* Li₂Na₂SeTe (P4mm, No. 99): WC computed lowest direct bandgap 1.978 eV
* GeSe₂ (I4̄2d, No. 122), P = 6 GPa: MN12-L computed lowest direct bandgap 1.821 eV; vs observed: GeSe2 (P21/c) at ambient pressure: band gap 2.5 eV (crystalline)
* C₄H₇I₂NS₂ (Cc, No. 9), +2.4% uniaxial strain parallel to [010]: HSE06 computed lowest direct bandgap 3.251 eV
* Pb₂ZnMg₃S₄Se₂ (P1, No. 1), -1.5% equibiaxial strain in (001): HSE06 computed lowest direct bandgap 2.648 eV, ΔE vs. the undeformed cell 1.841 meV per atom, mean in-plane stress σ∥ (positive = tensile) -0.700 GPa